Simulation summary

reaction of adsorbed cyclo[CCHCHCHCHCH] with adsorbed O to adsorbed cyclo[CCCHCHCHCH] and OH on Ru(0001) by harmonic transition-state theory on r2SCAN+rVV10//rev-vdW-DF2 (remark: the same calculation in rev-vdW-DF2 missed its lab check on barriers) => log10 of the forward reaction rate per site in s⁻¹ at unit coverages and 200 °C -6.8, log10 of the forward reaction rate per site in s⁻¹ at unit coverages and 300 °C -3.3, log10 of the forward reaction rate per site in s⁻¹ at unit coverages and 400 °C -0.8, log10 of the reverse rate constant in s⁻¹ at 300 °C, per site at unit coverages 6.9
dissociation step *Al(CH$_{3}$)Br → *AlBr + *CH$_{3}$ on the (110) facet of Mo by harmonic transition-state theory on RPBE//rev-vdW-DF2 (remark: a bond is so stretched that an adsorbate may be little more than its pieces; the barrier may be far too high, as the path may not begin at the reactant's lowest pose; no saddle, as the path falls straight to the products) => log₁₀ of the forward rate constant k$_{f}$ (s⁻¹) at 200 °C 3.7, log₁₀ of the forward rate constant k$_{f}$ (s⁻¹) at 300 °C 5.1, log₁₀ of the forward rate constant k$_{f}$ (s⁻¹) at 400 °C 6.0
cyclo[CH(O)CHCHCHCHCH](ad) → C$_{6}$H$_{6}$(ad) + O(ad) on rhodium (111) by harmonic transition-state theory on RPBE//rev-vdW-DF2 => log₁₀ of the forward rate constant k$_{f}$ (s⁻¹) at 200 °C 4.8, log₁₀ of the forward rate constant k$_{f}$ (s⁻¹) at 300 °C 6.2, log₁₀ of the forward rate constant k$_{f}$ (s⁻¹) at 400 °C 7.2, log10 of the reverse rate constant in s⁻¹ at 300 °C, per site at unit coverages -2.2
reaction Ir(MeCp)* + O* → Ir(cyclo[C(CH2)CHCHCHCH])* + OH* on Ir(111) by harmonic transition-state theory on rev-vdW-DF2 (remark: this method missed its lab check on barriers; the barrier may be too low, as DFT didn't follow the whole path) => log10 of the forward reaction rate per site in s⁻¹ at unit coverages and 200 °C -0.4, log10 of the forward reaction rate per site in s⁻¹ at unit coverages and 300 °C 1.8, log10 of the forward reaction rate per site in s⁻¹ at unit coverages and 400 °C 3.4, log10 of the reverse rate constant in s⁻¹ at 300 °C, per site at unit coverages 5.9